Computed values

Within PBEsol on HSE06 geometries, arsenic replacing oxygen in OZn (charge 0, spin 1/2, about Cs symmetry, nucleus: Zn with 3 O at 1.96 to 1.98 Å and 1 As at 2.35 Å, 2.35 Å from the atom with the most spin) is found to have a ⁶⁷Zn quadrupolar coupling constant CQ of 17.7 MHz and a site spin magnetisation (Voronoi-cell integration) of 0.049 electrons. Within DD-PBE0 on HSE06 geometries, a defect pair of tin replacing indium and zinc on the gallium site in GaInO4Zn (P2/m) (Ga and Zn ordered in rows, charge +1, spin 1/2, on the In site with 6 O at a mean 2.19 Å, about Cs symmetry, nucleus: Zn with 5 O at 1.96 to 2.19 Å, 2.07 Å from the atom with the most spin, mean of 2 alike) is found to have a ⁶⁷Zn quadrupolar coupling constant CQ of 19.1 MHz and a site spin magnetisation (Voronoi-cell integration) of -0.002 electrons.